Formula; Space group; Case; Method; Density of states within about 0.2 eV of the Fermi energy [states/eV per atom]
L12 ScAl3; Pm-3m; (111) surface, 14.1 Å film; PBE; 0.401